With HSE06 on r²SCAN geometries, we obtain for an O atom (bonded to 1 In and 2 Ga; 3.24 Å from the defect) at interstitial H (charge +1; as a hydroxyl; nearest metals Ga at 2.4 Å, Zn at 2.6 Å, Ga at 2.6 Å, In at 2.7 Å and In at 2.7 Å) in non-crystalline InGaZnO₄ formed by cooling at 270 kelvin per picosecond (remark: such values missed their lab check; a learned potential made the glass) a C_Q(¹⁷O) of 4.94 MHz.